DFT results

Compound & Symmetry & Method & Result \\
\hline
KBa2Ag3Te6 & Pmmn & r2SCAN+rVV10 & density 6.34 g/cm³; energy above competing phases -15 meV/atom; cohesive energy 3.45 eV/atom; states at Fermi level 0.09 per eV per atom \\
ZnHg$_{3}$As$_{2}$Br$_{2}$ & Pc & r2SCAN & density 6.18 g/cm³; energy above competing phases 19 meV/atom; cohesive energy 1.78 eV/atom \\
Al$_{2}$Te$_{5}$ & I4/m & r2SCAN+rVV10 & density 5.16 g/cm³; energy above competing phases -9 meV/atom; cohesive energy 3.24 eV/atom \\
HgCa$_{2}$Se$_{3}$ & P$\bar{3}$m1 & r2SCAN+rVV10 & density 5.71 g/cm³; energy above competing phases 98 meV/atom; cohesive energy 3.76 eV/atom \\
Cu$_{10}$SrO$_{6}$ & C222 & r2SCAN+U & density 5.67 g/cm³; energy above competing phases 27 meV/atom \\
LiNa$_{2}$K$_{5}$Si$_{8}$ & P2$_{1}$ & r2SCAN & density 1.71 g/cm³; energy above competing phases 25 meV/atom; cohesive energy 2.96 eV/atom \\
Zn3Te2Se & Cc & r2SCAN+rVV10 & density 5.62 g/cm³; energy above competing phases 13 meV/atom; cohesive energy 2.75 eV/atom \\
ZnHf2N2S2 & R-3m & rev-vdW-DF2 & density 8.24 g/cm³; energy above competing phases 80 meV/atom \\